[HSE06] NbSi4C5 [I-4]: computed Eg = 0.00 eV
[HSE06] TaZn2Si [P4/mmm]: frequency of the lowest Γ-point optical mode (negative values denote imaginary frequencies) = 112.2 1/cm
[Stillinger-Weber (force field)] CdZn3Te4 [P-4m2], +1.6% biaxial strain in the (001) plane: strain energy Es = 3.522 meV per atom, ⟨σ∥⟩ (tension positive) = 1.181 GPa
[HSE06+D3] bismuthinite (Bi2S3) [Pnma]: distance from sulfur to the furthest atom in its first coordination sphere = 3.032 Å
[PBEsol] ScPd2Ga [P63/mmc]: computed Eg = 0.00 eV
[MVS] InSb3Se4Te2 [R3m]: computed lowest direct bandgap = 1.165 eV
[PBEsol] Zn2STe [P3m1], +2.4% biaxial strain in the (11-20) plane, other dimensions held (remark: without LO-TO splitting): highest phonon wavenumber at q = 0 (without LO–TO splitting) = 303 1/cm
[r2SCAN] BaMgZrSe4 [P4/nbm], +1.6% biaxial strain in the (001) plane (remark: without LO-TO splitting): highest phonon wavenumber at q = 0 (without LO–TO splitting) = 338 1/cm
[optB88-vdW] CsRbMg2Bi2 [P4mm] (remark: doubtful: it includes the strain energy of another functional's geometry): enthalpy of formation = -0.56 eV per atom
[revPBE0] CdAsS2Br [C2/m]: computed Eg = 2.46 eV
[WC] Sn3Pb3S2Se4 [C2] (remark: doubtful: it includes the strain energy of another functional's geometry): alloy formation enthalpy from the Immm parent compounds Pb3SSe2 and Sn3SSe2 = 1.713 meV per atom
[HSE06+D3(BJ)] Cu2S [C2/m]: computed lowest direct bandgap = 0.645 eV; vs measured: Cu2S (γ): smallest direct gap 1.7 eV (film, 300 K, transmission and reflection)